First-principles data

GeSnSSe in Cm by DFT-r2SCAN (remark: doubtful: it relaxed to a cell whose proportions differ from the given one's by over 8%) -> transverse wave speed cT in a polycrystalline solid 1.673 km s⁻¹, elastic Debye temperature θD 187.3 K